First-principles data

Mo(110), with half a layer of O in threefold hollows (2×1), surface Mo atom (bonded to 2 O and 10 Mo, and to Cl of the adsorbate; 1.1 Å below the adsorbate-free surface's top heavy atom; one of 2 alike) beside reacted Cl2 (split into 2 × Cl (on Mo)), coverage 0.89 per nm²; r2SCAN+rVV10 (remark: other products may be lower); distance from Mo to its nearest bonded O neighbour: 2.05 Å; longest Mo–O bond length: 2.07 Å; lower end of the Mo–Mo bond-length range: 2.69 Å; maximum bond distance r_max(Mo–Mo): 3.17 Å; length of the Mo-Cl bond to the adsorbed species: 2.56 Å